Calculated properties

We ran DFT (PBE) on Mn$_3$Sn in P6$_3$/mmc (spins ferromagnetic) (remark: doubtful) and found that its density of states within about 0.2 eV of the Fermi level is 0.858 states/eV per atom and its spin polarisation near the Fermi level is -1.52 %.